Simulation summary

PbRuO₃ (R3m) | DFT (PBE) (remark: not the ground state) | spin polarization P close to the Fermi level -14.24 % | maximum spin magnetic moment on a single atom 1.227 Bohr magnetons
Zn₂MnSi (Fm3̄m), at 12 GPa | DFT (LDA) | spin polarization P close to the Fermi level -63.11 % | maximum spin magnetic moment on a single atom 2.360 Bohr magnetons
HfTiV2O8 (Cmm2), +2.4% uniaxial strain along [100] | DFT (PBE) (remark: doubtful: the average over energy may be far from the value at the Fermi level itself, and can even change the other way) | spin polarization P close to the Fermi level 94.53 %
MnCo₄Ni₃ (P4̄m2), -2% [001] uniaxial strain | DFT (PBE) (remark: doubtful) | spin polarization P close to the Fermi level -47.60 %
CoNi₄Cu₅ (P6̄m2) | DFT (PBEsol) | spin polarization P close to the Fermi level -24.34 % | maximum spin magnetic moment on a single atom 1.601 Bohr magnetons
CoPd₂Au₂Cu (Pm), +2% biaxial strain in (001), no Poisson relaxation | DFT (PBE) | spin polarization P close to the Fermi level -58.49 % | maximum spin magnetic moment on a single atom 2.008 Bohr magnetons | ΔE vs. the undeformed cell 11.70 meV per atom | avg. in-plane stress (+ = tension) 5.961 GPa
CuNi2O3 (P-3m1) | DFT (PBE) (remark: doubtful) | spin polarization P close to the Fermi level 84.56 %
VSnSe₄ (P3̄m1), (0001) plane strained biaxially by -3.6% | PBE+D3(BJ) | spin polarization P close to the Fermi level 49.57 % | maximum spin magnetic moment on a single atom 1.133 Bohr magnetons | ΔE vs. the undeformed cell 22.31 meV per atom | avg. in-plane stress (+ = tension) -4.589 GPa